DFT results

formula	space group	case	method	remark	result
TiRe₄OsN₂	P6̄m2, No. 187	-	DFT-PBEsol	-	energy of formation -0.43 eV/atom
Y₃Si₅ on silicon with a substrate doping of 2 × 10²⁰ cm⁻³	-	-	PBE	-	electron barrier 0.0499 eV; work of separation 2.64 J/m²; Fermi level's depth in the slab's own bands 0.00 eV; log10 of the p-type contact resistivity -8.16 Ω cm²
Ge: the Ge(001) surface with 1 Cl, 1 Ge, 1 S and 2 H added, structure 54e63f	-	-	PBEsol	-	energy from the start -0.09 eV
BaThIr	Cmcm, No. 63	-	r2SCAN+rVV10	-	density 9.07 g/cm³; cohesive energy 5.93 eV/atom; states at Fermi level 0.927 per eV per atom
NaYTiO₄	Pnma, No. 62	-	DFT (r2SCAN)	-	electronic permittivity by r2SCAN 3.38
ScInO₃	Ibca, No. 73	-	DFT (r2SCAN)	-	net moment 0.00 μB/atom
YScNi	P6̄2m, No. 189	-	DFT-PBE	-	volume 21.4 Å³/atom
SrSc₂Cu₇	R3̄m, No. 166	-	DFT (r2SCAN)	-	net moment 0.00 μB/atom
Pb₃BiF₉	Pm3̄m, No. 221	-	DFT (r2SCAN)	-	energy of formation -2.54 eV/atom
CdI2	P21/c	(101) surface	r2SCAN+rVV10	perhaps lowered by a distortion	surface energy 0.18 J/m2
Nb2MoO6(SeO3)(SeO4)	C2	-	HSE06+D3	-	net moment 0.00 μB/atom
BaSn3	Pm-3m	-	DFT-PBE	-	density 6.61 g/cm³; cohesive energy 3.24 eV/atom; states at Fermi level 0.25 per eV per atom